DFT results

- oxygen at the Σ7 (321)[-111] symmetric tilt grain boundary in body-centered cubic tungsten, solute coverage of one atom per 0.94 nm²: PBEsol (remark: the same calculation in r2SCAN missed its lab check) segregation energy from an interstitial site in bulk W (negative if bound) (most stable site) -2.93 eV